DFT results

Formula & Symmetry & System & Theory & Remark & Result \\
\hline
Ru2CoNi3 & P3m1 & (11-20) slab, 3.9 Å film & PBEsol+SOC & - & magnetic moment 0.56 μB per atom \\
CrCo3Rh5 & Imm2 & - & PBEsol+DMFT & - & largest lasting moment of a d shell in the paramagnet 0.797 μB; largest instantaneous moment of a d shell 2.368 μB; mass enhancement of the quasiparticles 1.850 \\
Hf2C & Fd-3m & (110) slab, 8.1 Å film & BLYP & - & density of states within about 0.2 eV of the Fermi level 0.948 states/eV per atom \\
Au2PdCu3 & P4/mmm & - & DFT (r2SCAN) & - & volume 14.1 Å³ per atom \\
ZrAu2Al2 & P4/nmm & (100) slab, 8.1 Å film & r2SCAN+SOC & - & density of states within about 0.2 eV of the Fermi level 0.555 states/eV per atom \\
Ca2LaIr & Pnma & (100) slab, 11.3 Å film & hybrid DFT (HSE06) & doubtful: it includes the strain energy of another functional's geometry & surface energy 0.83 J/m² \\
La3Rh9B2Sb & P-3m1 & point defect Cl_B, 1 in 4 & r2SCAN+SOC & doubtful: it includes the strain energy of another functional's geometry & substitution energy 1.85 eV \\
Pd7Te & Fm-3m & neutral point defect V_Te, 32-atom cell, Te-rich & PET-OMat-S (machine-learned potential) & - & formation energy 2.18 eV \\
Cr4Ni & Fmmm & (010) slab, 7.7 Å film & HSE12 & doubtful: it includes the strain energy of another functional's geometry & surface energy 3.41 J/m² \\
beta-InSe & - & point defect Ir_Se, 1 in 16 & r2SCAN+D3(BJ)-ATM & doubtful: it includes the strain energy of another functional's geometry & substitution energy 4.17 eV \\
ZnTiO3 & Cmc21 & - & hybrid DFT (HSE06) & - & volume 10.5 Å³ per atom \\
AgCoF4 & Cmmm & - & vdW-DF2 & not the ground state & largest spin moment on one atom 2.650 μB \\
SbVS4 & P2/m & free-standing 2D crystal, 2 layers & r2SCAN+D3(BJ) & - & mean distance to the nearest neighbour 2.388 Å; height between the outermost atoms 8.675 Å; mean spacing of the layers 5.810 Å \\
VRh6Ga & P4/mmm & - & SG4 & - & density of states within about 0.4 eV of the Fermi level 0.924 states/eV per atom \\
NaLiZnO2 & C2/m & - & revM06 & - & calculated widest gap near the Fermi level 5.280 eV; calculated gap between filled and empty levels 5.280 eV \\
Ti2InGa & P4/mmm & - & DFT-PBEsol & - & density of states within about 0.4 eV of the Fermi level 0.749 states/eV per atom \\
YRu4P2 & P42/mnm & (001) slab, 5.6 Å film & DFT-PBEsol & - & work function 4.43 eV \\
Ba3CaIr2O9 & P-3m1 & neutral Ba vacancy (site 2 of 2), 30-atom cell, from the pure elements & DFT-PBEsol & doubtful & formation energy 6.63 eV \\
Cu2ZnBr4 & I-42m & (101) slab, 10.0 Å film & EV93 & - & electron affinity 3.05 eV \\
L21-TiNi2Al & - & - & WC & doubtful: it includes the strain energy of another functional's geometry & formation energy -0.63 eV per atom \\
H8CdCuO4Cl4 & P-1 & neutral point defect Cd_i, 36-atom cell, from the pure elements & hybrid DFT (HSE06) & doubtful: it includes the strain energy of another functional's geometry & formation energy -0.54 eV \\
LaPdIn2 & Cmcm & (001) slab, 7.5 Å film & PBEsol+DMFT & - & largest lasting moment of a d shell in the paramagnet 0.018 μB; largest instantaneous moment of a d shell 0.705 μB; mass enhancement of the quasiparticles 1.003 \\
BaSr2In3Sn3H3 & R3 & - & hybrid DFT (HSE06) & - & volume 25.5 Å³ per atom \\
Cu2HgSiS4 & Pmn21 & point defect Au_Si, 1 in 4 & r2SCAN+rVV10 & - & substitution energy 3.45 eV \\
VMo2 & I4/mmm & neutral point defect Vac_Mo, 27-atom cell, Mo-rich & hybrid DFT (HSE06) & doubtful: it includes the strain energy of another functional's geometry & formation energy 4.55 eV \\
TiPt6Sn & P4/mmm & neutral point defect Ti_Sn, 32-atom cell, from the pure elements & r2SCAN+D3(BJ)+SOC & doubtful: it includes the strain energy of another functional's geometry & formation energy -1.83 eV \\
InGaAl3P5 & R3m & - & PET-OMat-S (machine-learned potential) & - & bulk modulus 76 GPa \\
bcc V & - & point defect Ge_V, 1 in 32 & DFT-PBEsol & - & substitution energy -1.27 eV \\
ScVP2O8 & C2/m & neutral O vacancy (site 3 of 3), 36-atom cell & DFT (r2SCAN) & - & net spin moment of the cell 6 μB; largest spin moment on one atom 1.621 μB \\
FrAgF5 & C2/m & (100) slab, 4.4 Å film & hybrid DFT (HSE06) & - & work function 8.80 eV \\
Ba2LaNbO6 & C2/m & point defect Ag_Nb, 1 in 4 & hybrid DFT (HSE06) & - & calculated gap between filled and empty levels 1.931 eV \\
Zr6AlCrO2 & Amm2 & - & DFT (LDA) & doubtful: it includes the strain energy of another functional's geometry & formation energy -1.32 eV per atom \\